Simulation summary

When anatase TiO<sub>2</sub> (I41/amd) containing 9.1×10²⁰ cm⁻³ substitutional F on O sites (1.56% site fraction) (periodically repeated neutral dopants, lattice constants fixed at the undoped r2SCAN values, no SOC) is calculated with LAK on r²SCAN geometries (remark: the same calculation in HSE06 missed its lab check), the calculated shift in band-gap energy when the undoped host is given as many electrons, balanced by a uniform positive background charge is 0.041 eV, the electron optical effective mass (undoped host, same electron concentration, jellium background) is 0.906 mₑ and the bare plasma energy of the jellium-doped host at the same electron density is 1.18 eV.
When a Ta<sub>Al</sub> center in sapphire (Al<sub>2</sub>O<sub>3</sub>) (spin magnetic moments of 2 and 3 μB in charge states 0 and -1, respectively) is calculated with HISS + one-dimensional multiphonon theory with HSE06 coupling (remark: such values missed their lab check badly, and real capture can be far faster), the direct nonradiative multiphonon electron capture cross section at T = 300 K, initial charge state 0 is 1.9e-16 cm².
When the reaction AlH2(EtCp)* → AlH(EtCp)* + H* on Al-terminated Ni2Al3(10-11) is calculated with harmonic transition-state theory on optB88-vdW//rev-vdW-DF2 (remark: the same calculation in rev-vdW-DF2 missed its lab check on barriers), the log10 of the site-normalized backward rate constant in s⁻¹ at unit coverages, 300 °C is 9.9 and the base-10 logarithm of the reactive sticking coefficient at 300 °C is 0.0.
We ran r²SCAN+rVV10 on an antiparallel bilayer of MgCl2 on PtS2 midway between AbC AcB and AbC BaC stacking (sites lettered from the bottom, anions in capitals, strained to a common lattice) (remark: not checked against measurements) and found that its E<sub>tot</sub> − E<sub>tot</sub>(AbC AcB stacking) is 11.74 meV per unit cell, its perpendicular distance between facing atomic planes of neighbouring layers is 3.232 Å and its dipole potential step (upper vacuum relative to lower vacuum) is 138.5 mV.